r²SCANh run on TlZn6Be6AuS14 [No. 146] finished: volume per atom = 17.9 Å³/atom
r²SCAN run on Th8Zn5Ga3Si10 [No. 156] finished: volume per atom = 21.0 Å³/atom